HgCd2 (I4/mmm): theory against experiment

Lattice constant c
- calculated, DFT (r2SCAN): 8.669 Å
- expt.: 8.607 Å (MoSi2 type)

Lattice constant a
- calculated, DFT (r2SCAN): 3.978 Å
- expt.: 3.965 Å (MoSi2 type)